crystal & space group & theory & remark & formation energy per atom [eV atom⁻¹] \\
\hline
LaZn$_3$Al & I4mm & LDA & - & -0.39 \\
CaZn3Se4 & R3m & r²SCAN & - & -1.07 \\
TaWS$_3$Se & P3m1 & RPA@r2SCAN & - & -0.99 \\
Ba$_2$Ca$_2$SiGeSe$_8$ & Pm & r2SCAN+rVV10 & doubtful: it includes the strain energy of another functional's geometry & -1.56 \\
XeBr2 & I4/mmm & r2SCAN+D3(BJ) & - & -0.11 \\
Mg$_3$ZrIr$_4$ & Im$\bar{3}$m & PET-OMat-S (machine-learned potential) & - & -0.53 \\
HfCu$_6$Ga & P4/mmm & GGA-PBEsol & - & -0.02 \\
La$_2$Co$_2$I & P$\bar{6}$m2 & SCAN & - & -0.66 \\
Cs3KAu4 & Pm-3m & PET-MAD-S 1.6 (machine-learned potential) & - & -0.25 \\
Mg$_3$HfZr$_2$Ir$_3$In$_3$ & Imm2 & GGA-PBEsol & - & -0.48 \\
Cu$_6$SnMoSe$_4$S$_4$ & Imm2 & r²SCAN & - & -0.46 \\
Bi3O4Br & P4/mmm & GGA-PBEsol & - & -1.31 \\
Ag$_4$RhNi & I422 & PET-OMat-S (machine-learned potential) & - & 0.27 \\
HgSn2Se2Te & P3m1 & PET-OMAD-S (machine-learned potential) & - & -0.30 \\
ordered HgS$_{0.8}$Te$_{0.2}$ & P3m1 & MACE-MPA-0 (machine-learned potential) & - & -0.12 \\
BaYS$_2$F & P4/mmm & r²SCAN & - & -2.99 \\
ZnCd$_2$Al$_3$Bi$_3$Te$_3$ & Cm & PET-MAD-S 1.6+D3(BJ) (machine-learned potential) & - & -0.26 \\
HfAgSn$_2$ & P4/mmm & r²SCAN & - & -0.06 \\
Co2NiSi3 & C2/m & HSE & - & -0.21 \\
InGaAlP$_3$ & Cm & GGA-PBEsol & - & -0.39 \\
Mn3FeRu2Ni3Ga3 & Imm2 & optB88-vdW & doubtful: it includes the strain energy of another functional's geometry & -0.18 \\
Ti$_2$WC$_2$Si & P3m1 & GGA-PBEsol & - & -0.61 \\
HfAgCuIn & F$\bar{4}$3m & SCAN & - & -0.12 \\
PdAu$_2$In & P4/mmm & optB86b-vdW & - & -0.27 \\